When Cs2CuSbF6 [P4/mmm] is calculated with DFT (LDA) (remark: doubtful: the gap is so narrow that the bands may be crossed or inverted), the calculated band-gap energy is 0.05 eV. We ran GFN1-xTB (tight binding) on a sheet of NbMoS$_{3}$Se (uniaxially strained by +1.5% along a shortest lattice vector, transverse dimensions unchanged) and found that its calculated band-gap energy is 0.00 eV. When ScIn2GaN4 [P3m1] (-1.2% biaxial strain in the (0001) plane) is calculated with GLLB-SC, the calculated band-gap energy is 1.71 eV. We ran HSE03 on ScInN$_{2}$ (scandium indium nitride) [P4/mmm] (uniaxial [001] strain of +1%) and found that its calculated band-gap energy is 1.44 eV. When HfSiO4 [F-43m] is calculated with DFT-PBE, the calculated band-gap energy is 4.76 eV. Measurements on HfSiO4 (amorphous) find a band gap of 6.0 eV. We ran PBE0@PBE on SiO$_{2}$ [P6$_{2}$22] (uniaxial [0001] strain of -0.5%) and found that its calculated band-gap energy is 8.15 eV. As measured, unstrained SiO2 (phase not stated) has a band gap of 9.0 eV (300 K). We ran r2SCAN+rVV10 on magnesite (MgCO$_{3}$) [R$\bar{3}$c] and found that its calculated band-gap energy is 5.62 eV. We ran PBE+D3(BJ) on AlSbO$_{4}$ [P3$_{2}$21] and found that its calculated band-gap energy is 2.77 eV. We ran DFT (r2SCAN) on LaPd3B [Pm-3m] (at 8 GPa) and found that its calculated band-gap energy is 0.00 eV. When MgO (magnesium oxide) [Fm$\bar{3}$m] is calculated with GW (G₀W₀@PBE), the calculated band-gap energy is 7.18 eV. In experiments on it, the band gap is 7.7 eV (direct, optical). When TiSiC2 [P3m1] is calculated with GLLB-SC, the calculated band-gap energy is 1.93 eV. We ran DFT-PBEsol on intermetallic LaAl$_{4}$ [I4/mmm] (in the unit cell of SrAl$_{4}$) and found that its calculated band-gap energy is 0.00 eV. We ran DFT (r2SCAN) on SnGe$_{2}$Se$_{3}$ [Cm] and found that its calculated band-gap energy is 0.42 eV. When TaWMoP$_{3}$ (tantalum tungsten molybdenum phosphide) [Amm2] is calculated with DFT (r2SCAN), the calculated band-gap energy is 0.00 eV. We ran HSE06@PBE on Ga3AlAs4 [Pmm2] (-1% biaxial strain in the (100) plane) and found that its calculated band-gap energy is 1.61 eV. When Ga0.75Al0.25As (alloy, F-43m) is measured, the band gap is 1.81 eV (film, 300 K, direct, reflectivity). When La$_{2}$YAlO$_{6}$ (lanthanum yttrium aluminum oxide) [P$\bar{6}$m2] (in the unit cell of La$_{2}$ScAlO$_{6}$) is calculated with DFT (r2SCAN), the calculated band-gap energy is 4.00 eV.